Calculated properties

half-Heusler MgAuSn [F-43m] / GGA-PBE / DOS near EF (about ±0.2 eV): 0.350 states/eV per atom / ⟨vF⟩: 9.777 10⁵ m/s / unscreened plasma energy averaged over polarisation directions: 6.364 eV / ⟨ρλ⟩ (orientational average): 12.65 10⁻¹⁶ Ω m²
orthorhombic Ni₅Pt₃MnFe₃ [Pmmm] / MACE-MPA-0 (machine-learned potential) (remark: without LO-TO splitting) / ω_max(Γ): 255 cm⁻¹
Bi₂Te₃, two-dimensional (2D) nanosheet, +2% equibiaxial in-plane strain / SCAN / electron affinity: 4.79 eV
MoS₂, two-dimensional (2D) nanosheet, +1.2% equibiaxial in-plane strain / HSE06@PBE / calculated bandgap energy: 2.16 eV